Calculated properties

RPBE on r2SCAN geometries run on an extra Al atom in amorphous Ru50Ti50, relaxed from the largest voids, mean over sites (remark: not checked against measurements; a learned potential made the glass; other atoms move most in some hops; some hops don't start from their lowest state; the glass settled further at some sites) finished: formation energy of the saddle-point configuration of the lowest-barrier hop, with μ_Al = E(bulk Al) = 0.26 eV
rev-vdW-DF2 run on Cl substituting for Co at the coincidence interface of Si-terminated CoSi2(111) with two sheets of graphene, 1 solute atom/1.10 nm², supercell matching 3:7 surface cells, rotation θ = 10.9°, ε(graphene) = 0.1%, 0.1% (remark: the same calculation in r2SCAN missed its lab check; an idealized interface, with no sites tried inside the graphene) finished: Rice-Wang ΔW_sep per solute, solute retained on the cleaved CoSi2 surface (< 0 embrittling) = -0.71 eV
optB88-vdW//rev-vdW-DF2 run on dissociation of SiCl3N(C(CH3)(NCH(CH3)2))(CH(CH3)2)* into SiCl2N(C(CH3)(NCH(CH3)2))(CH(CH3)2)* and Cl* on Ni/Si-terminated NiSi(111) (remark: the same calculation in rev-vdW-DF2 missed its lab check; a lower, chelated state may have been missed) finished: activation energy from the adsorbed reactant = 0.60 eV
r2SCAN+rVV10 run on N2O adsorbed on Cl-terminated Ge(100)-(2×1) with one Cl per dimer atom, molecular adsorption, coverage 0.78 nm⁻² finished: adsorbate net charge from Bader analysis = -0.04 e, E_vac(after adsorption) − E_vac(before adsorption) = 0.03 eV
DFT-r2SCAN run on InGaZnO4 with an amorphous structure, O atom (neighbours Ga at 1.89 Å (which has 4 O), Ga at 2.08 Å (5 O), In at 2.27 Å (6 O), In at 2.31 Å (4 O); 2.75 Å from the defect) at an O vacancy holding one H (charge 0; as H on metal; the missing O was bonded to 1 In, 1 Ga and 1 Zn; nearest metals Ga at 1.8 Å, Zn at 2.1 Å, In at 2.5 Å, Zn at 2.7 Å and Zn at 3.2 Å) (remark: a learned potential made the glass; it may ionize in a larger cell; this form is never the stable one in HSE06) finished: site-projected s spin magnetisation (PAW sphere) = 0.009 electrons, α minus β p-electron population in the atom's PAW sphere = 0.045 electrons
RPBE//rev-vdW-DF2 run on the reaction Ta(NH2)F3* → Ta(NH2)F2* + F* on N-terminated ε-TaN(10-11) finished: activation energy from the adsorbed reactant = 0.35 eV
DFT-r2SCAN run on MgF2 [P42/mnm, tetragonal], (001) surface plane, rutile-type structure, 18.2 Å slab, relaxed in the 1×1 cell, cut between atomic planes 1.52 Å apart, with Mg and F outermost on both sides, for the outermost F atom finished: outward displacement from the ideal bulk position = 0.03 angstrom, displacement parallel to the surface from the ideal bulk site = 0.12 angstrom, Bader effective charge Q = -0.86 e, minimum F-Mg distance = 1.869 angstrom
r2SCAN on r2SCAN+rVV10 geometries run on (2×1)-reconstructed Si(100) surface with each dimer atom capped by one H, adsorbed product of the step Si-H* + SiH2I2 → Si-SiH2I* + HI, coverage = 0.85/nm2 (remark: the product may have lower forms) finished: change in vacuum level on adsorption (after minus before) = 0.12 eV
DFT-r2SCAN run on amorphous In-Ga-Zn oxide (In:Ga:Zn = 3:1:2), O atom (bonded to 3 Ga; 2.87 Å from the defect) at an O vacancy holding two H (charge 0; as two H on metals; the missing O was bonded to 2 In and 1 Ga; nearest metals Ga at 1.8 Å, In at 2.1 Å, In at 2.4 Å, Ga at 3.4 Å and Zn at 3.5 Å) (remark: such values missed their lab check; a learned potential made the glass) finished: ¹⁷O C_Q = 6.11 MHz, ηQ = 0.32
transition-state theory with Eckart tunneling on r2SCAN-D4//ωB97X-D3(BJ) run on the gas-phase reaction Si(CH3)2(N(CH3)2)2 + Si(NH2)4 → Si(CH3)2(N(CH3)2)(NHSi(NH2)3) + HN(CH3)2, second reactant: a molecular model of an amino group; surface modeled: silicon nitride (remark: not checked against measurements) finished: log10 k at 100 °C (high-pressure limit, k in cm³ molecule⁻¹ s⁻¹) = -34.8, log10 k at 200 °C (high-pressure limit, k in cm³ molecule⁻¹ s⁻¹) = -30.9, log10 k at 300 °C (high-pressure limit, k in cm³ molecule⁻¹ s⁻¹) = -28.4, log10 k at 400 °C (high-pressure limit, k in cm³ molecule⁻¹ s⁻¹) = -26.6
rev-vdW-DF2//r2SCAN+rVV10 run on bulk FeCl2 [C2/m], etch reaction FeCl2(s) + CO(g) → FeCl2(CO)(g) (remark: only r2SCAN+rVV10 has a lab check's verdict) finished: overall reaction energy per removed atom = 0.92 eV
ωB97M-V//ωB97X-D3(BJ) run on formation of the S⁺ fragment ion from gaseous MoSCl⁺ by neutral loss of MoCl (remark: not checked against measurements) finished: ΔE_diss(0 K) = 6.37 eV
r2SCAN on PBEsol geometries run on Al3Ti [I4/mmm, tetragonal], Al lattice sites left vacant at random, D0₂₂-type, defect concentration 16% on the aluminum sublattice, 12.0 per 100 sites overall (remark: the lattice partly rebuilt itself on relaxing; a cell changed shape, which a film might not allow; not fully relaxed) finished: approximate percentage of the projected density of states at EF on Ti atoms = 89 %, approximate percentage of the projected density of states at EF on Al atoms = 11 %
CCSD(T)//ωB97X-D3(BJ) run on the gas-phase dissociation GaEt2Cl → GaEtCl + C2H5 (remark: not checked against measurements) finished: bond cleavage energy at 0 K = 3.02 eV
LAK + Landauer transport run on the C11b WSi2(110) / 7.1 N atoms per nm² / C11b WSi2(110) junction, listed from the bottom up, close-packed rows parallel (remark: the same calculation in r2SCAN missed its lab check on sharp joins of pure metals; an idealized interface; sensitive to the cell, as the crystal has few channels; a lower structure may exist) finished: Sharvin-corrected specific resistance = 13.4 fΩ m², electron reflection coefficient R (mean) = 63.3 %, conductance per area from the Landauer formula = 0.04740 ×10¹⁵ S/m²
scalar-relativistic ωB97M-V run on two-atom system of uncharged F and In in free space, classical trajectories on the repulsive branch of the lowest potential curve found, at the stated c.m. energy (remark: not checked against measurements) finished: MTCS at 100 eV = 3.20 Å², MTCS at 300 eV = 1.88 Å², MTCS at 1000 eV = 0.933 Å², MTCS at 3000 eV = 0.433 Å²